Computed values

crystal & space group & theory & result \\
\hline
BaCaMn$_{2}$As$_{4}$ & Pmn2$_{1}$ & r²SCAN & computed energy gap 0.07 eV \\
MnAlB & Cmcm & r²SCAN & ΔE$_{f}$ -0.30 eV/atom \\